Calculated properties

layered hexagonal (held flat) GaN with Sc on 41.7% of the cation sites, clamped to the wurtzite phase's (0001) plane at -3% biaxial strain, one quasi-random Ga28Sc20N48 cell
functional: r2SCAN+rVV10
remark: not checked against measurements
energy relative to the wurtzite film: 464.4 meV per formula unit

wurtzite Al0.86Sc0.14N(0001) film sandwiched between two Pt(111) electrodes under short-circuit boundary conditions, 8-cation-plane alloy film, zigzag-chain minority-cation order, Pt (fcc) strained to match, abrupt contacts, single-domain state, planes indexed from the contact P points away from
functional: r2SCAN+rVV10
remark: not checked against measurements
cation ⟨q_Bader⟩ in cation layer 1: 2.32 e
cation ⟨q_Bader⟩ in cation layer 2: 2.32 e
cation ⟨q_Bader⟩ in cation layer 3: 2.32 e
cation ⟨q_Bader⟩ in cation layer 4: 2.32 e
cation ⟨q_Bader⟩ in cation layer 5: 2.32 e
cation ⟨q_Bader⟩ in cation layer 6: 2.32 e

pair of nitrogen atoms replacing neighboring sulfur atoms on opposite faces of a free-standing 2H-phase MoS2 monolayer
functional: rev-vdW-DF2
remark: not checked against measurements
zero-charge formation energy from gaseous N2 and α-S: 3.40 eV

SiO2(0001) (α-quartz, 9.7 geminal SiOH/nm²), etch step (*O)2SiF2 + PF5(g) → (*O)SiF3 + *OPF4 (PF5 breaking the Si-O back bond), 1.44 nm² supercell
functional: HSE06-D3(BJ)//r2SCAN+rVV10
calculated E_gap (thin slab, incl. surface states, before reaction): 7.41 eV
vacuum-referenced highest occupied eigenvalue of the slab prior to the step: -9.10 eV
LUMO level of the slab before the etch step (E_vac = 0): -1.69 eV
calculated band gap of the thin slab at the transition state, including surface states: 7.23 eV
calculated band gap of the thin slab with adsorbed products, including surface states: 7.31 eV

reaction [Al(NH2OH)(H2O)5]³⁺ ⇌ [Al(NH2OH)(OH)(H2O)4]²⁺ + H⁺ in aqueous solution, ligand, in any protonation state: hydroxylamine
functional: DLPNO-CCSD(T)/CBS//B3LYP-D4 plus ωB97M-V/SMD solvation with no outer waters and a literature proton hydration energy
remark: the same calculation in ωB97M-V/SMD missed its lab check; the method's mean absolute error on like measurements is 4.4 log units
negative base-10 logarithm of the acid dissociation constant at 25 °C: -1.9

rock-salt GaN co-doped with 4.17 at.% Mg and 4.17 at.% Ti (cation basis), no applied stress, one SQS realization with cell contents Ga44Mg2Ti2N48
functional: r2SCAN+rVV10
average Bader charge per Ga atom: 1.76 e
average Bader charge per Ti atom: 2.12 e
average Bader charge per Mg atom: 1.72 e
average Bader charge per N atom: -1.77 e

thermal atomic layer deposition of Ru on Ru(10-15) using Ru(EtCp)2 and N2H4, doses: 10 Pa for 2 s then 100 Pa for 10 s, with 5 s purges
functional: a mean-field microkinetic model on optB88-vdW//rev-vdW-DF2 (worse than guessing on published processes)
remark: this model missed its lab check; every site acts as a step edge in the model; the precursor already loosens a ligand as it lands; the model has no sink for the precursor's carbon, so any that stays limits growth; no growth of Ru; that may be false, as this functional puts deposition too far uphill
net Ru atom uptake per ALD cycle at 100 °C: 0.00 atoms/nm²

Si–N bond cleavage by aqueous HF2⁻ in the silicon nitride cluster model Si(NH2)(OH)2-NHSiH3, with 3 extra explicit water molecules and 1 M etchant, via an associative route
functional: LC-ωPBE-D3(BJ)/SMD//B3LYP-D4
remark: this method missed its lab check; the change with temperature is unreliable; probably overstates the barrier, as another protonated group would leave first; ωB97M-V's Si-N barriers are far below those from measured etch rates
log10 of the Eyring rate constant per bond (s⁻¹) at 80 °C and 1 M etchant: 4.1

otherwise H-covered Si(001)-2×1, band of the Si-H stretch of SiH bonded to Cl and two Si (one mode per cell) at the reacting site before the step Cl* + H* → HCl(g) (with one atom from each of two neighbouring top atoms that aren't dimerised (SiH-Cl and GeH-H); each site atom also has an outer H), 2.4 nm² cell
functional: r2SCAN+rVV10
d_avg of the bonds involved in the stretching mode: 1.490 Å
bond-parallel Cartesian force constant k∥ between the two bonded atoms: 15.8 eV/Å²

4H-carborundum, beryllium on the carbon site, energetically preferred configuration in each charge state
functional: HSE06
remark: the same atoms are lower as another defect; not checked against measurements
relaxation volume ΔV_rel of the -2 charge state, Fermi energy at the valence band edge: 10.8 Å3
relaxation volume at charge -2, Fermi level at the bottom of the conduction band: 10.1 Å3
∂E^f/∂ε_biax, (001) plane, tensile ε > 0, q = -2, EF = VBM: -220 meV/%
dE_f/dε (uniaxial stress ∥ [100], tensile ε > 0, q = -2, EF = E_VBM): -87 meV/%

nitrogen incorporated in place of oxygen in an amorphous Ga-Zn-O network (Ga-to-Zn ratio of 5 to 1), 3-fold O site, pre-defect bonds to Ga of 1.87/1.93/1.95 Å
functional: HSE06 (relaxed in HSE06)
remark: a learned potential made the glass; not checked against measurements, and a related check on crystals missed; one site in one model
(+/0) charge transition level below the CBM: 1.41 eV
(0/-) charge transition level below the CBM: 1.44 eV
(+/-) charge transition level above the VBM: 1.97 eV
(+/0) charge transition level above the VBM: 1.99 eV
(0/-) charge transition level above the VBM: 1.96 eV

the reaction CH3C(O)2CHC(CH3)O* → acac* + O* on Rh(111), acac: acetylacetonate
functional: harmonic transition-state theory on optB88-vdW//rev-vdW-DF2
remark: the same calculation in rev-vdW-DF2 missed its lab check on barriers
log10(kf/s⁻¹) at 200 °C: 10.8
log10(kf/s⁻¹) at 300 °C: 11.0
log10(kf/s⁻¹) at 400 °C: 11.2
log10 of the reverse rate coefficient in s⁻¹ per surface site at 300 °C, for unit coverages of the reacting species: 3.5

SiH2F(a) → SiHF(a) + H(a) on Ti5Si3(0001)-Si/Ti
functional: rev-vdW-DF2
remark: not checked against measurements; the program warned about an electronic state
ΔE_rxn (species adsorbed separately): -0.67 eV

amorphous In-Ga-Zn oxide (In:Ga:Zn = 1:3:2), O atom (neighbours Ga at 1.81 Å (which has 4 O), In at 2.11 Å (5 O), In at 2.24 Å (6 O)), defect-free, quenched sample 4
functional: r2SCAN ΔSCF
remark: not checked against measurements; a learned potential made the glass
O 1s core-level shift (CLS) from the mean O binding energy in the pristine film: -0.67 eV

pristine bixbyite In2O3(111) surface, reaction InCl3* + DME(g) → InCl3(DME)* (DME = 1,2-dimethoxyethane) at a top In atom (originally bonded to 5 O), surface unit cell of 1.78 nm²
functional: ωB97M-V//r2SCAN+rVV10
remark: not checked against measurements; a state may be metastable; the last uptake includes an O atom's return to its site
ΔE_rxn for the ligand-uptake step: -1.11 eV

caesium (#225), structure optimized with r2SCAN
functional: r2SCAN
ρλ at constant λ: 31.6 ×10⁻¹⁶ Ω m²